ωB97M-V/SMD//B3LYP-D4 run on the first intermediate in the aqueous cleavage of the Si-Sn bond of SiH2(OH)-SnH3 (a cluster model of SiGeSn) by HF2⁻, 3 further explicit waters, etchant at 1 mol/L, associative path; at this point: adduct finished: WBI of the Si–Sn bond to the leaving group = 0.92, intrinsic atomic orbital partial charge on the central silicon atom = 0.87 e, net atomic charge of the leaving Sn from IAO population analysis = 0.38 e, WBI of the newly formed Si–F bond = 0.38